Within HSE06+D3, triclinic C₁₈H₁₀F₆ in P-1, No. 2 (under 2 GPa pressure) is found to have a lattice parameter a of 6.645 Å, a unit-cell edge length b of 6.733 Å, a length of lattice vector c of 7.126 Å, a D_calc of 1.818 g/cm3, a nearest-neighbor distance averaged over all atoms of 1.192 Å and a shortest bond length from F to its first coordination sphere of 1.342 Å.
Within r2SCAN meta-GGA, cubic TaZn₇ in Fm-3m, No. 225 (+3% [111] uniaxial strain) (remark: doubtful) is found to have an energy difference ΔE with respect to the unstrained lattice of 6.008 meV atom⁻¹.
monoclinic Mn₂Au₄Pd₃ in C2/m, No. 12 (in the unit cell of Mn₂Au₄Cu₃) was studied in HISS, where its magnetic moment equals 1.04 μB/atom.
tetragonal TaNbWRu₃ in P4mm, No. 99 was studied in r2SCAN meta-GGA, where its density of states N(E) averaged over approximately EF ± 0.2 eV equals 0.820 states/eV per atom.
Within SevenNet-l3i5 (machine-learned potential), Fe6GaGe in P-6m2 is found to have a cell volume per atom of 12.2 Å3/atom.
tetragonal Cs₂SnBrI₃ in I4mm, No. 107 was studied in DFT-LDA (remark: doubtful: it includes the strain energy of another functional's geometry), where its E_f equals -1.40 eV atom⁻¹.
monoclinic B₄N₂PAs in Cm, No. 8 was studied in r2SCAN meta-GGA, where its directional harmonic mean hole mass ⟨1/mh*⟩⁻¹ equals 0.276 m0.
Within DFT-LDA, O1-NiO₂ (-1.6% [1-100] uniaxial strain) (remark: doubtful: it relaxed to a cell whose proportions differ from the given one's by over 8%) is found to have a computed band-gap energy of 0.67 eV.